Computed values

formula & system & functional & binding energy E$_b$ for E$_F$ at midgap (positive if bound) [eV] & binding energy E$_b$ for E$_F$ at the CBM (positive if bound) [eV] & binding energy E$_b$ for neutral pair from neutral constituents (positive if bound) [eV] \\
\hline
m-HfO$_2$ & vacancy–nitrogen defect pair (VO–NO) & HSE06 hybrid DFT & 0.95 & -0.17 & 2.98 \\